DFT results

* rhombohedral Ba3LaScS6 (#167): r2SCAN+rVV10 and r2SCAN effective LO phonon energy ħω_LO 35 meV
* rhombohedral molybdenum(VI) oxide (#161), at 300 K: r2SCAN third-order force as a percentage of the second-order force for classical thermal displacements 14, 100 × τ_4ph⁻¹/τ_total⁻¹ for heat-carrying modes 10, tunnelling contribution as a percentage of thermal conductivity 5
* monoclinic K2AuAsS4 (#11): r2SCAN+rVV10 mean vibrational wavenumber of the K sublattice 100 cm-1, mean vibrational wavenumber of the Au sublattice 72 cm-1, mean vibrational wavenumber of the As sublattice 226 cm-1, mean vibrational wavenumber of the S sublattice 231 cm-1
* xenotime holmium orthophosphate: r2SCAN ion-clamped dielectric constant 3.12, vibrational part of the static dielectric constant 5.32, index of refraction 1.77, double refraction 0.097, reflectance in the transparent region below the gap 0.077, high-frequency polarizability α∞ 6.98 Å³ per formula unit
* cubic ordered Mg0.25Hg0.75S (#215), mobile holes (h⁺): r2SCAN+SOC (remark: The undoped crystal's own electrons and holes change the coefficient by 10 μV/K or more up to 10¹⁹ per cm³ at 900 K, and the second set's often at heavier doping and lower temperature too. Those values hang on the gap, and on giving electrons and holes the same relaxation time. r2SCAN usually makes a gap too narrow. HSE06 gives these bands a gap of 1.36 eV) S (600 K, doping 1e+18 cm⁻³) 706 μV K⁻¹, S (600 K, doping 1e+19 cm⁻³) 511 μV K⁻¹, S (600 K, doping 1e+20 cm⁻³) 315 μV K⁻¹, S (600 K, doping 1e+21 cm⁻³) 135 μV K⁻¹
* tetragonal Nd2Ti2O5S2 (#139), mobile holes (h⁺): r2SCAN+SOC (remark: The undoped crystal's own electrons and holes change the coefficient by 10 μV/K or more up to 10¹⁸ per cm³ at 900 K, and the second set's often at heavier doping and lower temperature too. Those values hang on the gap, and on giving electrons and holes the same relaxation time. r2SCAN usually makes a gap too narrow. In the DFT code and without spin-orbit coupling, HSE06 gives these bands a gap of 2.02 eV) S (900 K, doping 1e+18 cm⁻³) 595 μV K⁻¹, S (900 K, doping 1e+19 cm⁻³) 459 μV K⁻¹, S (900 K, doping 1e+20 cm⁻³) 272 μV K⁻¹, S (900 K, doping 1e+21 cm⁻³) 146 μV K⁻¹
* monoclinic SrGa4O7 (#15): r2SCAN static k value 9
* tetragonal Li6MoN4 (#137), at 300 K: r2SCAN lattice thermal conductivity (kL) 9.9 W/mK, isotopically pure lattice thermal conductivity 10 W/mK, κ_lat (grain size 100 nm) 6.3 W/mK, lattice thermal diffusivity 3.4 mm²/s, isochoric heat capacity Cv 2.94 MJ/(m³ K), heat-capacity-weighted anharmonic phonon linewidth as a percentage of frequency 1.5
* LiAl(CN2)2 (Pbcn): r2SCAN minimum C–N interatomic distance 1.21 Å, minimum Al–N interatomic distance 1.98 Å, minimum Li–N interatomic distance 2.22 Å
* Ba2GeSe2S2 (P21/m): r2SCAN and r2SCAN+rVV10 ion-clamped dielectric constant 5.04, vibrational part of the static dielectric constant 6.31, index of refraction 2.25, double refraction 0.064, reflectance in the transparent region below the gap 0.147, high-frequency polarizability α∞ 27.8 Å³ per formula unit
* triclinic Er2Cu(SO4)2(TeO3)2 (#2), at 600 K: r2SCAN median phonon mean free path for heat conduction 7.5 nm, κ-weighted median phonon speed 2.3 km/s, median τ of heat-carrying phonons 3.2 ps
* BaSrZnP2 (Cmc21): r2SCAN+rVV10 ΔEf -1.1 eV atom⁻¹